Task: estimate the PBEsol+DMFT at 600 K result for barium iron oxide (Ba3Fe2O6) (I4/mmm).
Answer: magnetic ions' share of the states at the poorer edge of that gap 48 %